Computed values

Compound	Space group	Case	Method	Remark	Result
RuPt3	Pmmm	-	PBEsol+DMFT	-	maximum PM-phase persistent d-shell moment 0.336 μ_B; instantaneous d-shell moment (maximum over sites) 1.634 μ_B; quasiparticle mass enhancement factor m*/m_b 1.137
CoPtSe4	P2/m	+3% [010] uniaxial strain, lateral dimensions fixed	PBEsol+DMFT	-	maximum PM-phase persistent d-shell moment 0.092 μ_B; instantaneous d-shell moment (maximum over sites) 1.350 μ_B; quasiparticle mass enhancement factor m*/m_b 1.130
CoPtNi4	P2/m	-	PBEsol+DMFT	-	maximum PM-phase persistent d-shell moment 1.368 μ_B; instantaneous d-shell moment (maximum over sites) 1.796 μ_B; quasiparticle mass enhancement factor m*/m_b 2.603
Ta3Mo2WB6	C2	-	PBEsol+DMFT	-	maximum PM-phase persistent d-shell moment 0.047 μ_B; instantaneous d-shell moment (maximum over sites) 1.706 μ_B; quasiparticle mass enhancement factor m*/m_b 1.031
TiMo2Pt	P4_2/mmc	-	PBEsol+DMFT	-	maximum PM-phase persistent d-shell moment 0.185 μ_B; instantaneous d-shell moment (maximum over sites) 1.786 μ_B; quasiparticle mass enhancement factor m*/m_b 1.155
RuCoPbO6	P312	at 4 GPa	PBEsol+DMFT	-	maximum PM-phase persistent d-shell moment 2.270 μ_B; instantaneous d-shell moment (maximum over sites) 2.617 μ_B
ordered W0.5Mo0.5Pt2	P4/mmm	-	PBEsol+DMFT	-	maximum PM-phase persistent d-shell moment 0.143 μ_B; instantaneous d-shell moment (maximum over sites) 1.773 μ_B; quasiparticle mass enhancement factor m*/m_b 1.043
FeCo2Sb	I4/mmm	-1% (001) biaxial strain	PBEsol+DMFT	-	maximum PM-phase persistent d-shell moment 2.349 μ_B; instantaneous d-shell moment (maximum over sites) 2.589 μ_B
Ir2NiAu2	R-3m	-	PBEsol+DMFT	-	maximum PM-phase persistent d-shell moment 0.420 μ_B; instantaneous d-shell moment (maximum over sites) 1.023 μ_B; quasiparticle mass enhancement factor m*/m_b 1.624
AgMn2GaTe4	I-42m	-	PBEsol+DMFT	-	maximum PM-phase persistent d-shell moment 4.811 μ_B; instantaneous d-shell moment (maximum over sites) 4.832 μ_B
B2 RuAl	Pm-3m	-	PBEsol+DMFT	-	maximum PM-phase persistent d-shell moment 0.147 μ_B; instantaneous d-shell moment (maximum over sites) 1.407 μ_B; quasiparticle mass enhancement factor m*/m_b 1.204
Sr2RuAlO6	Fm-3m	+1% (001) biaxial strain	PBEsol+DMFT	not the ground state	maximum PM-phase persistent d-shell moment 2.293 μ_B; instantaneous d-shell moment (maximum over sites) 2.618 μ_B
Rh5Pb	R32	-	PBEsol+DMFT	-	maximum PM-phase persistent d-shell moment 0.215 μ_B; instantaneous d-shell moment (maximum over sites) 1.289 μ_B; quasiparticle mass enhancement factor m*/m_b 1.273
Mn2FePb	F-43m	-	PBEsol+DMFT	not the ground state	maximum PM-phase persistent d-shell moment 3.711 μ_B; instantaneous d-shell moment (maximum over sites) 3.827 μ_B
B2 RuSi	-	-	PBEsol+DMFT	-	maximum PM-phase persistent d-shell moment 0.000 μ_B; instantaneous d-shell moment (maximum over sites) 1.397 μ_B; quasiparticle mass enhancement factor m*/m_b 1.059
TiMoCu6	P4/mmm	-	PBEsol+DMFT	-	maximum PM-phase persistent d-shell moment 0.300 μ_B; instantaneous d-shell moment (maximum over sites) 1.781 μ_B; quasiparticle mass enhancement factor m*/m_b 1.224
TiPdPt	P63/mmc	-	PBEsol+DMFT	-	maximum PM-phase persistent d-shell moment 0.171 μ_B; instantaneous d-shell moment (maximum over sites) 1.579 μ_B; quasiparticle mass enhancement factor m*/m_b 1.157
TaVSi2P2	P4mm	-	PBEsol+DMFT	-	maximum PM-phase persistent d-shell moment 0.107 μ_B; instantaneous d-shell moment (maximum over sites) 1.782 μ_B; quasiparticle mass enhancement factor m*/m_b 1.096
Ti2Sn	I4/mmm	at the lattice parameters of Hf2Sn	PBEsol+DMFT	-	maximum PM-phase persistent d-shell moment 0.263 μ_B; instantaneous d-shell moment (maximum over sites) 1.708 μ_B; quasiparticle mass enhancement factor m*/m_b 1.293
Hf2NbZn	P4/mmm	-	PBEsol+DMFT	-	maximum PM-phase persistent d-shell moment 0.195 μ_B; instantaneous d-shell moment (maximum over sites) 1.757 μ_B; quasiparticle mass enhancement factor m*/m_b 1.063
Cr5S4	I4/m	-	PBEsol+DMFT	not the ground state	maximum PM-phase persistent d-shell moment 4.051 μ_B; instantaneous d-shell moment (maximum over sites) 4.176 μ_B
VGe2	P6_222	-	PBEsol+DMFT	-	maximum PM-phase persistent d-shell moment 0.312 μ_B; instantaneous d-shell moment (maximum over sites) 1.910 μ_B; quasiparticle mass enhancement factor m*/m_b 1.300
Fe2As	P4/nmm	-	PBEsol+DMFT	-	maximum PM-phase persistent d-shell moment 2.365 μ_B; instantaneous d-shell moment (maximum over sites) 2.647 μ_B
TiCo3	R-3m	-	PBEsol+DMFT	-	maximum PM-phase persistent d-shell moment 0.375 μ_B; instantaneous d-shell moment (maximum over sites) 1.617 μ_B; quasiparticle mass enhancement factor m*/m_b 1.695